rev-vdW-DF2 run on atomic H adsorbed on Ni/Si-terminated NiSi(111) precovered with 1.9 (Cp) per nm², 1.54 nm² cell (remark: this method missed its lab check on clean surfaces) finished: formation energy (against H2(g)) = -0.59 eV
B2GP-PLYP-D3(BJ)//ωB97X-D3(BJ) run on gas-phase dissociative electron attachment e⁻ + GaH(OiPr) → GaH⁻ + OiPr (remark: not checked against measurements) finished: thermochemical threshold energy at 0 K = 2.44 eV
transition-state theory on r2SCAN+rVV10 with PBEsol's prefactor run on single Mo adatom at a close-packed step on Mo(110) with Ti in every other edge site (remark: this method missed its lab check on barriers; the adatom is metastable, as it's lower once it enters or rearranges the surface; the slab's magnetism may be an artefact; the added element's arrangement is assumed) finished: rate per path of hopping along the step's foot (25 °C) = 1.1 s⁻¹, rate per path of hopping along the step's foot (100 °C) = 340 s⁻¹, rate per path of hopping along the step's foot (250 °C) = 230000 s⁻¹, rate per path of hopping along the step's foot (400 °C) = 8.6e+06 s⁻¹
transition-state theory on r2SCAN+rVV10 run on bare W(110) slab, reaction Mo(CO)6 → Mo(CO)6* (between the inhibitors) at a full inhibitor layer of 2,2,6,6-tetramethyl-3,5-heptanedione (enol) (bound by Hthd → C11H19O2* + ½ H2; 1.3 per nm²), 1.48 nm² cell, gas at 10 Pa (remark: not checked against measurements; from a constrained structure, not a true saddle; its electronic state is in doubt; the top may be a constrained point on the way into the layer; with estimated vibrations) finished: log10 of the net rate per site in s⁻¹, ignoring competing reactions (150 °C) = -8.6, log10 of the net rate per site in s⁻¹, ignoring competing reactions (250 °C) = -7.4, log10 of the net rate per site in s⁻¹, ignoring competing reactions (350 °C) = -6.5